| compound | space group | case | theory | result | expt. |
|---|---|---|---|---|---|
| rhombohedral KNbO3 | R3m | -1.6% uniaxial strain along [11-20] | PBE | lowest optical phonon frequency at Γ (imaginary shown as negative) 170.7 cm^-1 | - |
| TaW3Mo2 | Cm | -3% uniaxial strain along [010], other dimensions held | CHGNet 0.3.0 (machine-learned potential) | ΔE vs. the undeformed cell 16.53 meV atom⁻¹; stress along the uniaxial loading direction (positive for tension) -11.35 GPa | - |
| SnGeO₂ | P4/nmm, #129 | - | rev-vdW-DF2 | unit-cell parameter a 3.730 Å; c lattice constant 9.223 Å; volumetric mass density 5.782 g/cm3; average nearest-neighbor distance ⟨dNN⟩ 2.165 Å | - |
| TaSnS4 | - | sheet | PBE | electron work function 5.56 eV | - |
| copper | Fm3̄m, #225 | at 3 gigapascals | PBE | electronic DOS in a window of about ±0.2 eV centered on the Fermi energy 0.294 states/eV per atom; Fermi velocity averaged over the Fermi surface 10.96 10⁵ m/s; unscreened plasma energy averaged over polarisation directions 9.161 eV; bulk resistivity × MFP, directional mean 6.460 10⁻¹⁶ Ω m² | Cu (Fm-3m) at ambient pressure: plasma energy = 8.88 eV (Drude fit to measured dielectric function) |
| CrNiSe2 | P-3m1 | +0.8% uniaxial strain along [1-100] | PBE | electronic DOS in a window of about ±0.2 eV centered on the Fermi energy 0.600 states/eV per atom; spin polarisation in the vicinity of the Fermi level 53.48 %; maximum site-projected spin moment 2.770 Bohr magnetons | - |
| Pb₂SSe | P4/nmm, #129 | - | r2SCAN+rVV10 | volumetric mass density 7.903 g/cm3; average nearest-neighbor distance ⟨dNN⟩ 2.973 Å; unit-cell parameter a 4.276 Å; c lattice constant 12.07 Å; mean Pb-site bond distance (CN = 3) 3.003 Å | - |
| InAlO3 | P63/mmc | +1.5% biaxial strain in the (0001) plane | LAK | cell volume per atom 11.3 Å^3/atom | - |